First-principles data

Within r²SCAN, Al at the Σ9 symmetric tilt boundary with GB plane (114) and tilt axis [1-10] in bcc Mo (replacing Mo at the most compressed boundary site, coverage of one solute atom per 0.84 nm²) (remark: this method missed its lab check) is found to have a segregation energy relative to a substitutional site in bulk Mo (negative = favorable segregation) of -0.46 eV.